Simulation summary

In4Ga3Sb3As4 [R3m, rhombohedral] by r2SCAN (remark: without LO-TO splitting) => ω_max(Γ) 254 cm⁻¹
ZrTi2Si6 [C222, orthorhombic] by r2SCAN+rVV10 => formation energy per atom -0.51 eV per atom